Simulation summary

| Formula | Symmetry | Method | Remark | Net moment [μB/atom] |
|---|---|---|---|---|
| LuAl23B48 | P-62m | r2SCAN meta-GGA | - | 0.0 |
| CaMn3O4 | Pm-3m | r²SCAN+U | - | 0.0 |
| MnNi3Si8 | Pm-3m | r2SCAN meta-GGA | the magnetic order is undecided | 0.1 |
| Ti4C3Bi | C2/m | r2SCAN meta-GGA | - | 0.0 |